Computed values

[transition-state theory on HSE06-D3(BJ)//r²SCAN+rVV10 (no better than guessing on published processes)] Cu2O(100) (native Cu oxide model, 5.6 bridging OH/nm²) vs. a-HfO2 (6.7 OH/nm²), initial uptake of tetrakis(dimethylamido)hafnium after the inhibitor butylphosphonic acid (100 Pa; a layer with a one-molecule gap in each cell wherever it stays), precursor at 10 Pa (remark: r2SCAN+rVV10 missed its lab check on sticking probabilities; first steps on ideal surfaces, not a film's selectivity; one patch of a glass that a learned potential made; the limits are for a further step that takes 1 s or no time; this approach missed its lab check on selectivity; uptake on HfO2 may be too high; uptake on oxidised Cu is rough): lower limit of log10 of the uptake rate on oxidised Cu over that on HfO2 at 250 °C = -30.9, lower limit of log10 of the uptake rate on oxidised Cu over that on HfO2 at 350 °C = -27.2, upper limit of log10 of the uptake rate on oxidised Cu over that on HfO2 at 250 °C = -29.1, upper limit of log10 of the uptake rate on oxidised Cu over that on HfO2 at 350 °C = -24.2